Computed values

[r²SCAN] Ag1 Au1 O4 Pd2 (P2/m): field gradient Vzz (Au) = -26.8 ×10²¹ V/m², field gradient's asymmetry (Au) = 0.36, quadrupole coupling size (Au) = 355 MHz, highest NQR line (Au) = 181 MHz